Computed values

Calculations on Zn_5 on single-layer MoTe$_{2}$ (non-reacted adsorption configuration) with r2SCAN+rVV10 (remark: this method missed its lab check) yield a ΔE(upright or heaped − flat-lying) of 0.16 eV.

With HSE06, we obtain for an O dopant on a N site complexed with a Ge dopant on an Al site in wurtzite AlN (P6$_{3}$mc, hexagonal) (charge -1, spin 1/2, about C1 symmetry, nucleus: Ge with 2 N at 1.98 to 2.02 Å, part of the defect and with the most spin) (remark: this charge is never the stable one; the isotropic part lacks core polarization) a smallest-magnitude principal value of the ⁷³Ge hyperfine tensor of 27.1 MHz, an intermediate-magnitude principal value of the ⁷³Ge hyperfine tensor of 29.1 MHz and a principal ⁷³Ge HFCC of greatest magnitude of -30.7 MHz.

With LAK on r2SCAN geometries, we obtain for an O atom (bonded to 4 In; 2.80 Å from the defect) at interstitial H (charge +1; as a hydroxyl; nearest metals Zn at 2.4 Å, In at 2.7 Å, In at 2.7 Å, Zn at 2.9 Å and Zn at 3.0 Å) in In-Ga-Zn oxide (amorphous, 2:1:3 metal atomic ratio) (remark: such values missed their lab check; a learned potential made the glass; the sign means little, as η is near 1) a C_Q(¹⁷O) of -3.19 MHz.

With LAK ΔSCF on r2SCAN geometries, we obtain for an Al atom (bonded to 3 O at 1.74 to 2.04 Å and 1 N at 1.89 Å; 2.0 Å into the amorphous Al2O3 from the electrode's outer plane) in a stack of Al$_{2}$O$_{3}$ (amorphous) contacted on both sides by TaN(001) (remark: atoms' shifts narrowly missed their lab check; one small model of the interface; the stack has a lower, rebuilt form; the oxide's binding energies are probably too high) an Al 2p core-electron binding energy (CEBE) from the Fermi level, with one-line calibration to experiment of 75.37 eV.

Calculations on interstitial B in Ru (P63/mmc) (96-site supercell) with r2SCAN yield a highest eigenvalue of the force-dipole tensor of 19.6 eV.

With r2SCAN, we obtain for V_O with added N near the a-SiO$_{2}$/a-InGaZnO$_{4}$ interface (model 2) (at a depth of 1.3 Å in amorphous InGaZnO$_{4}$ from interface 2) (remark: one site in one model; a lower structure may be missing; includes a wider rearrangement of the stack; an unsure charge correction; not checked against measurements) an energy released on binding a free N atom, with the Fermi level at the valence-band maximum of amorphous InGaZnO$_{4}$ of 4.81 eV and a detachment energy of nitrogen as a free atom when the Fermi level lies at midgap of amorphous InGaZnO$_{4}$ of 2.54 eV.

Calculations on an antiparallel bilayer of Bi2Se3 sliding from AbCaB CbAcB to AbCaB AcBaC stacking (stacking notation starts at the bottom, capitals mark anions) with LDA (remark: not checked against measurements) yield a monolayer 2D elastic constant C11 of 69.8 N/m and a monolayer 2D elastic constant C12 of 19.3 N/m.

With r2SCAN, we obtain for O at an interstitial site in amorphous In-Ga oxide (In:Ga = 1:5 at. ratio) (at a site where it rests at charge 0 as a peroxide ion, with O bonded to Ga at 1.86 Å, Ga at 2.35 Å, and O bonded to Ga at 2.04 Å, Ga at 2.19 Å, In at 2.32 Å, Fermi level at the conduction band minimum, against ½O2) (remark: a learned potential made the glass; not checked against measurements, and a related check on crystals missed; a single hole may be bound too weakly; one site in one model; includes a lasting rearrangement of the glass) a formation energy at charge -1 of -0.30 eV.